With r2SCAN meta-GGA, we obtain for tetragonal GaSr2Zn in P4/mmm an unscreened plasma frequency of 4.68 eV, an RMS Fermi velocity of 6.16 ×10⁵ m/s, a figure of merit ρ0λ of 15.0 ×10⁻¹⁶ Ω m², a lowest plasma frequency ωp of 4.08 eV, a maximum plasma energy ħω_p of 4.95 eV and a resistivity × MFP along the best axis of 13.8 ×10⁻¹⁶ Ω m². With r2SCAN meta-GGA, we obtain for monoclinic Al3LaPt2 in C2/m an unscreened plasma frequency of 3.70 eV, an RMS Fermi velocity of 4.75 ×10⁵ m/s, a figure of merit ρ0λ of 18.2 ×10⁻¹⁶ Ω m², a lowest plasma frequency ωp of 2.81 eV, a maximum plasma energy ħω_p of 4.99 eV and a resistivity × MFP along the best axis of 10.7 ×10⁻¹⁶ Ω m². Calculations on hexagonal NbZn6Zr2 in P6/mmm with r2SCAN meta-GGA yield an unscreened plasma frequency of 3.37 eV, an RMS Fermi velocity of 3.13 ×10⁵ m/s, a figure of merit ρ0λ of 14.7 ×10⁻¹⁶ Ω m², a lowest plasma frequency ωp of 2.91 eV, a maximum plasma energy ħω_p of 4.14 eV and a resistivity × MFP along the best axis of 9.89 ×10⁻¹⁶ Ω m². Calculations on Y2AuSi in Amm2 with r2SCAN meta-GGA yield an unscreened plasma frequency of 2.71 eV, an RMS Fermi velocity of 4.47 ×10⁵ m/s, a figure of merit ρ0λ of 31.3 ×10⁻¹⁶ Ω m², a lowest plasma frequency ωp of 1.90 eV, a maximum plasma energy ħω_p of 3.85 eV and a resistivity × MFP along the best axis of 16.9 ×10⁻¹⁶ Ω m². Calculations on monoclinic La4RhSn in C2/c with r2SCAN meta-GGA yield an unscreened plasma frequency of 2.16 eV, an RMS Fermi velocity of 2.68 ×10⁵ m/s, a figure of merit ρ0λ of 30.8 ×10⁻¹⁶ Ω m², a lowest plasma frequency ωp of 1.43 eV, a maximum plasma energy ħω_p of 2.79 eV and a resistivity × MFP along the best axis of 20.2 ×10⁻¹⁶ Ω m². Calculations on monoclinic GaMgZn in C2/m with r2SCAN meta-GGA yield an unscreened plasma frequency of 6.90 eV, an RMS Fermi velocity of 10.8 ×10⁵ m/s, a figure of merit ρ0λ of 11.8 ×10⁻¹⁶ Ω m², a lowest plasma frequency ωp of 6.53 eV, a maximum plasma energy ħω_p of 7.13 eV and a resistivity × MFP along the best axis of 11.2 ×10⁻¹⁶ Ω m². With r2SCAN meta-GGA, we obtain for rhombohedral Be9NbTa2 in R-3m an unscreened plasma frequency of 3.49 eV, an RMS Fermi velocity of 4.61 ×10⁵ m/s, a figure of merit ρ0λ of 19.4 ×10⁻¹⁶ Ω m², a lowest plasma frequency ωp of 3.03 eV, a maximum plasma energy ħω_p of 3.69 eV and a resistivity × MFP along the best axis of 17.8 ×10⁻¹⁶ Ω m². With r2SCAN meta-GGA, we obtain for monoclinic AgMn2Pd6 in C2/m an unscreened plasma frequency of 3.93 eV, an RMS Fermi velocity of 4.97 ×10⁵ m/s, a figure of merit ρ0λ of 17.9 ×10⁻¹⁶ Ω m², a lowest plasma frequency ωp of 3.42 eV, a maximum plasma energy ħω_p of 4.55 eV and a resistivity × MFP along the best axis of 14.4 ×10⁻¹⁶ Ω m². Calculations on monoclinic Mg4Pd4Si3 in C2/c with r2SCAN meta-GGA yield an unscreened plasma frequency of 3.29 eV, an RMS Fermi velocity of 5.51 ×10⁵ m/s, a figure of merit ρ0λ of 27.5 ×10⁻¹⁶ Ω m², a lowest plasma frequency ωp of 2.78 eV, a maximum plasma energy ħω_p of 3.69 eV and a resistivity × MFP along the best axis of 22.5 ×10⁻¹⁶ Ω m². With r2SCAN meta-GGA, we obtain for orthorhombic Au2RuY5 in Pbam an unscreened plasma frequency of 2.08 eV, an RMS Fermi velocity of 2.43 ×10⁵ m/s, a figure of merit ρ0λ of 30.2 ×10⁻¹⁶ Ω m², a lowest plasma frequency ωp of 1.69 eV, a maximum plasma energy ħω_p of 2.58 eV and a resistivity × MFP along the best axis of 21.9 ×10⁻¹⁶ Ω m². With r2SCAN meta-GGA, we obtain for cubic AgAlCuZr in F-43m an unscreened plasma frequency of 5.30 eV, an RMS Fermi velocity of 7.52 ×10⁵ m/s and a figure of merit ρ0λ of 13.2 ×10⁻¹⁶ Ω m². Calculations on hexagonal B3Ru7 in P6_3mc with r2SCAN meta-GGA yield an unscreened plasma frequency of 2.69 eV, an RMS Fermi velocity of 1.91 ×10⁵ m/s, a figure of merit ρ0λ of 15.0 ×10⁻¹⁶ Ω m², a lowest plasma frequency ωp of 2.49 eV, a maximum plasma energy ħω_p of 3.06 eV and a resistivity × MFP along the best axis of 12.1 ×10⁻¹⁶ Ω m².